Computed values

[r²SCAN] trigonal F6 Li2 Si1 (space group P321, trigonal), at 300 K: cubic anharmonicity of the forces at classical thermal amplitudes as a percentage of the harmonic term = 15, 100 × τ_4ph⁻¹/τ_total⁻¹ for heat-carrying modes = 16, tunnelling contribution as a percentage of thermal conductivity = 21